Simulation summary

1. Ba2IrAgC (space group P4/mmm): LDA enthalpy of formation -0.13 eV/atom
2. Ga2Al2N3P (space group P3m1), 5 GPa: r²SCAN (remark: without LO-TO splitting) ω_max(Γ) 744 cm-1